Computed values

ordered Sc3Te0.5Se0.5 (space group Amm2, #38), +3% biaxial strain in the (001) plane | GGA-PBEsol (remark: doubtful: the average over energy may be far from the value at the Fermi level itself, and can even change the other way) | near-Fermi-level density of states (DOS, window half-width ≈ 0.2 eV): 1.232 states/eV per atom
vacancy-ordered double perovskite Rb2SeBr6 (space group Fm-3m) | PET-MAD-S 1.6 (machine-learned potential) | longitudinal wave speed c_L in a polycrystal: 2.281 km/s | transverse sound velocity v_t of the polycrystalline aggregate: 1.221 km/s | θ_D from elastic constants: 125.9 K